Hf4O (C2/c), Ta-on-Hf substitution (Ta_{Hf}) (14-fold site), 1 in 24 / r2SCAN / ΔE_sub 0.8 eV
MgHfSn2 (10-10) (R-3m), 4.8 Å film / PBEsol / calculated bandgap 0.0 eV
Hf2Zr2NbS10 (P3m1) / r2SCAN+D3(BJ) / length of lattice vector a 3.599 Å / cell length c 29.27 Å
BaAu8Cu4 (C2/m), neutral Au-on-Cu antisite, 26-atom cell / HSE06 (remark: doubtful) / DOS near E_F (about ±0.4 eV) 0.198 states/eV per atom
Ti4AuIn3 (P4/mmm) / r2SCAN / length of lattice vector a 2.979 Å / cell length c 16.58 Å / calculated density 8.274 g/cc / average nearest-neighbor distance ⟨d_NN⟩ 2.923 Å / smallest interatomic separation 2.830 Å
La3In5 (Cmcm), Ga-on-In substitution (Ga_{In}) (site 2 of 3), 5% Ga / HSE06 / DOS near E_F (about ±0.4 eV) 0.566 states/eV per atom
NbSe2 (niobium(IV) selenide) (P6_3/mmc), Pd-on-Nb substitution (Pd_{Nb}) (site 2 of 2), 1 in 16 / rVV10 / ΔE_sub 1.9 eV
RhNi2Te6 (11-20) (P-31m), 13.4 Å film / HSE06 / work function φ 5.1 eV
Sr2InRh3Sn4 (P-4m2), neutral antisite In on the Sn sublattice (In_{Sn}) (site 2 of 3), 30-atom cell, from the pure elements / PBEsol / defect formation enthalpy ΔH_f 0.4 eV
ZrMn6AlIn4Sn (P-6m2) / BEEF-vdW / net magnetic moment μ 1.2 μ_B/atom
ordered In0.5Al0.5As0.5Sb0.5 (11-20) (P3m1), 8.6 Å film / CHGNet 0.3.0 (machine-learned potential) / surface energy γ 0.2 J/m2
ordered Pb2SnSe1.5Te1.5 (P1), neutral antisite Sn on the Se sublattice (Sn_{Se}) (site 1 of 3), 24-atom cell / HSE06 / calculated energy of the lowest unoccupied state relative to the highest occupied state 0.000 eV
Co2Pt7 (Fmmm), Ir-on-Co substitution (Ir_{Co}), 1 in 6 / r2SCAN / length of lattice vector a 3.869 Å / cell length b 11.65 Å / cell length c 11.69 Å / avg. dopant–NN distance (12 neighbors) 2.725 Å / volumetric strain based on volume per atom 0.820 %
CaZn4Si3 (P4/mmm) / BEEF-vdW / DOS near E_F (about ±0.4 eV) 0.193 states/eV per atom
Hf2TiSe6 (P-31m), sheet, 1 layer / LDA / ionization potential (IP) 5.5 eV
LaLuCu2O2Se2 (P4mm), neutral antisite Cu on the Lu sublattice (Cu_{Lu}), 32-atom cell / HSE06 (remark: doubtful: the moment doesn't fit the electron count, so bands are partly filled on this k-mesh) / calculated largest spacing between adjacent energy levels near the Fermi level 1.592 eV / calculated energy of the lowest unoccupied state relative to the highest occupied state 0.000 eV / net spin magnetisation per cell 1 μ_B / maximum local spin moment 0.724 μ_B
Ca2PF (Pmmn), (010) surface, 8.5 Å film / HSE06 / calculated direct gap E_g,dir 0.786 eV
L12 TiCo3 (Pm-3m), Ge-on-Co substitution (Ge_{Co}), 1 in 24 / r2SCAN (remark: doubtful: the cells may differ in a second way, such as a distortion that only some of them made, so their differences needn't come from the stated change) / ΔE_sub -0.5 eV
Pt5Ag (Pm) / r2SCAN / DOS near E_F (about ±0.4 eV) 1.328 states/eV per atom
Mn3TeO8 (C2/m), neutral O vacancy defect (Vac_{O}) (site 2 of 3), 36-atom cell, from the pure elements / BEEF-vdW (remark: not the ground state; doubtful: it includes the strain energy of another functional's geometry) / defect formation enthalpy ΔH_f 2.3 eV
YbAgBi (P6_3mc) / r2SCAN (remark: doubtful: the average over energy may be far from the value at the Fermi level itself, and can even change the other way) / DOS near E_F (about ±0.4 eV) 2.694 states/eV per atom
TaW7 (P4/mmm), Nb-on-Ta substitution (Nb_{Ta}), 1 in 4 / r2SCAN / length of lattice vector a 4.500 Å / cell length c 6.366 Å / avg. dopant–NN distance (8 neighbors) 2.762 Å / volumetric strain based on volume per atom 0.012 %
Sc3VRu4 (P4/mmm) / PET-OMat-S (machine-learned potential) / mean atomic volume 16 A^3/atom
ZnO (zinc monoxide) (F-43m), As-on-Zn substitution (As_{Zn}), 1 in 16 / r2SCAN / ΔE_sub 3.8 eV
YHBrI (P-3m1), sheet, 2 layers / rVV10 / reciprocal of the direction-averaged inverse hole effective mass 1.093 m_0
MgNi3 (P63/mmc), (0001) surface, 8.2 Å film / LDA / work function φ 4.7 eV
ordered In0.2Al0.8As0.2Sb0.8 (R3m), neutral Sb vacancy defect (Vac_{Sb}) (site 2 of 4), 70-atom cell, from the pure elements / LDA (remark: doubtful: it includes the strain energy of another functional's geometry) / defect formation enthalpy ΔH_f 3.0 eV
ordered W0.5Mo0.5S0.5Se1.5, neutral Se vacancy defect (Vac_{Se}) (site 2 of 3) in a sheet, 36-atom cell / HISS / calculated largest spacing between adjacent energy levels near the Fermi level 1.756 eV / calculated energy of the lowest unoccupied state relative to the highest occupied state 1.756 eV
Cs3MgH5 (I4/mcm), Ag-on-Mg substitution (Ag_{Mg}), 1 in 4 / r2SCAN (remark: doubtful: the moment doesn't fit the electron count, so bands are partly filled on this k-mesh) / net spin magnetisation per cell 0.891 μ_B / maximum local spin moment 0.205 μ_B
BaHSI (P63mc), Ca substituting for Ba, 1 in 8 / PBEsol / length of lattice vector a 5.114 Å / cell length c 11.11 Å / avg. dopant–NN distance (3 neighbors) 2.811 Å / volumetric strain based on volume per atom -2.702 %
LaFe2C2 (010) (Fddd), 8.5 Å film / OFR2 (remark: doubtful: it includes the strain energy of another functional's geometry) / surface energy γ 1.5 J/m2
Zr2Zn3 (P4/mbm) / MACE-MPA-0 (machine-learned potential) / lowest q = 0 optical phonon frequency ν_opt (minus sign if imaginary) 60.69 cm^-1